According to PBEsol ΔSCF on r2SCAN+rVV10 geometries, an N atom (in C7H12NOZr; bonded to 2 C and Zr) of the adsorbed product of the step O-Zr(C5H5)(NMe2)2* + H2O → O-Zr(C5H5)(NMe2)(OH)* + HNMe2 (earlier: ZrCp(NMe2)3 binds at O-H and loses NMe2 as HNMe2) on hydroxylated α-cristobalite SiO₂(101) (single silanols, 4.9 OH/nm²) (areal coverage of 0.61 per square nanometer) (remark: not checked against measurements; the product may have lower forms) has a N 1s XPS peak shift on the binding-energy scale, referenced to the N site bonded to 2 C and Zr in the gas-phase ZrCp(NMe2)3 precursor of 0.50 eV.